First-principles data

Crystal, Space group, System, Theory, Result
LaSr, No. 221, -, LDA, density of states within about 0.2 eV of the Fermi energy 1.675 states/eV per atom; average vF 2.706 10⁵ m/s; relative energy E_rel (reference: Cmmm structure) 61.90 meV/atom
Cl₄Cs₆O, No. 167, uniaxial strain ε = +2% along [0001], PBEsol, energy relative to the unstrained structure 1.043 meV/atom; uniaxial stress σ (positive in tension) 0.445 GPa
Cs₂I₆Pt, No. 225, -, MACE-MPA-0+D3(BJ) (machine-learned potential), Hill shear modulus 5.81 GPa; isotropic Young's modulus in the Voigt–Reuss–Hill (VRH) scheme 14.92 GPa; C11 16.70 GPa; C12 8.88 GPa; C44 7.59 GPa; νH 0.283
ordered ZnS₀.₅Se₀.₅, No. 156, -3% isotropic strain within the (0001) plane, PBE, conduction-band effective mass 0.14 m0